DFT results

- La2B4O9 in P-1: DFT (r2SCAN) bulk modulus 142 GPa
- C2OZr6 (010) surface in #58: DFT (r2SCAN) work function 2.97 eV
- Ba4MgN6Si2 in #70: hybrid DFT (HSE06) computed band gap 2.55 eV
- U2C2Se in C2/c: r²SCAN+rVV10 volume 17.8 Å³/atom
- CaCd3Se4 in P-43m: r²SCAN+rVV10 bulk modulus 48 GPa
- platinum germanide (Pt3Ge2) in #62, point defect C_{i}: DFT (r2SCAN) binding energy of one added C atom -3.12 eV, volume that one added C atom takes up 7.8 Å³, change of the cell's net moment with one C atom added 0.00 μB
- Bi4GeSe7 in #164: hybrid DFT (HSE06) computed band gap 0.90 eV
- Er3Cu4Ge4 in Immm: DFT (r2SCAN) shear modulus 77 GPa, Young's modulus 187 GPa